Compound  Case  Functional  Mean Bader net atomic charge on aluminum [e]  Mean Bader net atomic charge on nitrogen [e]
layered hexagonal (held flat) AlN with compensating vacancies on 4.17% of the cation sites and compensating vacancies on 4.17% of the N sites  Al<sub>46</sub>N<sub>46</sub> supercell, cell shape and volume relaxed to zero stress  r2SCAN+rVV10  2.52  -2.52